At the r2SCAN level, RuZrSi in P-62m, #189 shows a formation energy of -1.0 eV per atom.